Q: What does r2SCAN give for Pt3Tl2P (space group P6/mmm)?
A: The magnetic moment is 0.00 μ_B/atom.

Q: What does r2SCAN give for Ga2Ge5Ir3 (space group I4/mmm)?
A: The magnetic moment is 0.00 μ_B/atom.

Q: What does PBE give for anti-K2NiF4-type Ba4Bi2O?
A: The magnetic moment is 0.00 μ_B/atom.

Q: What does r2SCAN give for GaGeO5Y (space group C2/c)?
A: The magnetic moment is 0.00 μ_B/atom.

Q: What does optB86b-vdW give for GaS3Tl3 (space group C2/c)?
A: The magnetic moment is 0.00 μ_B/atom.

Task: estimate the r²SCAN+rVV10 result for Ba3Nb8O13 (space group I4/mmm).
Answer: magnetic moment 0.00 μ_B/atom

Task: estimate the r²SCAN+rVV10 result for KLaGeSe4 (space group P21).
Answer: magnetic moment 0.00 μ_B/atom

Task: estimate the r2SCAN result for MgZrAs2 (space group I41/amd).
Answer: magnetic moment 0.00 μ_B/atom

Q: What does PBE give for CsIrSi (space group P4/nmm)?
A: The magnetic moment is 0.00 μ_B/atom.

Task: estimate the r2SCAN result for N2OZr2 (space group C2/m).
Answer: magnetic moment 0.00 μ_B/atom

Task: estimate the HSE06 result for AlGaO4Tl2 (space group R3).
Answer: magnetic moment 0.00 μ_B/atom

Task: estimate the r2SCAN result for Re3W3YZr2 (space group P-3m1).
Answer: magnetic moment 0.00 μ_B/atom

Q: What does HSE06+D3 give for Bi2CdO4 (space group R-3m)?
A: The magnetic moment is 0.00 μ_B/atom.

Task: estimate the r²SCAN+rVV10 result for Cs3F4H2I (space group Amm2).
Answer: magnetic moment 0.00 μ_B/atom

Task: estimate the PBE result for La3Sb2Sr (space group P4/nmm).
Answer: magnetic moment 0.00 μ_B/atom

Task: estimate the r²SCAN+U result for FeNa3O4 (space group C2/m) (remark: the magnetic order is undecided).
Answer: magnetic moment 0.41 μ_B/atom

Task: estimate the r2SCAN result for AsCaPd9 (space group P4mm).
Answer: magnetic moment 0.00 μ_B/atom

Q: What does r2SCAN give for B16N16Rb6Te3 (space group P312)?
A: The magnetic moment is 0.00 μ_B/atom.

Task: estimate the r²SCAN+rVV10 result for PbS2Sn (space group Pmc2_1).
Answer: magnetic moment 0.00 μ_B/atom

Task: estimate the r2SCAN result for Bi2GeMgO6 (space group R3).
Answer: magnetic moment 0.00 μ_B/atom

Q: What does r²SCAN+rVV10 give for Au4CsTh (space group P6/mmm)?
A: The magnetic moment is 0.00 μ_B/atom.

Q: What does r²SCAN+rVV10 give for AsBe4GaTe4 (space group Pmn2_1)?
A: The magnetic moment is 0.00 μ_B/atom.

Q: What does r2SCAN give for Ge4O14Pb3SnZn (space group C2)?
A: The magnetic moment is 0.00 μ_B/atom.

Q: What does r²SCAN+rVV10 give for AlCa2F7 (space group C2/m)?
A: The magnetic moment is 0.00 μ_B/atom.

Q: What does PBE give for PaN (space group Fm-3m)?
A: The magnetic moment is 0.00 μ_B/atom.

Task: estimate the r2SCAN result for Ir2ScSi2 (space group I4/mmm).
Answer: magnetic moment 0.00 μ_B/atom

Q: What does r²SCAN+rVV10 give for Br5Sn2Tl (space group I4/mcm)?
A: The magnetic moment is 0.00 μ_B/atom.

Q: What does r2SCAN give for MgPdPt (space group Cmmm)?
A: The magnetic moment is 0.00 μ_B/atom.

Task: estimate the PBE result for AcB2Ir2 (space group P6_222).
Answer: magnetic moment 0.00 μ_B/atom

Q: What does r²SCAN+rVV10 give for Pb3Pd (space group Cmce)?
A: The magnetic moment is 0.00 μ_B/atom.

Task: estimate the r2SCAN result for IrSbTe (space group P2_13).
Answer: magnetic moment 0.00 μ_B/atom

Task: estimate the r2SCAN result for FNZr (space group Pmmn).
Answer: magnetic moment 0.00 μ_B/atom